First-principles data

formula  case  method  F_restoring on MoBr at t = 172.03 fs [eV/Å]  F_restoring on MoBr at t = 232.03 fs [eV/Å]  F_restoring on MoBr at t = 316.03 fs [eV/Å]
Br/Mo(110) at a coverage of 1.2 atoms/nm²  recoil ejection of MoBr from the surface, outward-normal kick to the whole MoBr group incl. shared ligands, 10 Mo-Mo and 2 Br-Mo bonds to the surface, Mo 2.09 Å below the highest atom, 0.84 nm² cell, 0 K, single trajectory at 9.467 eV recoil  r2SCAN molecular dynamics  1.50  0.77  0.26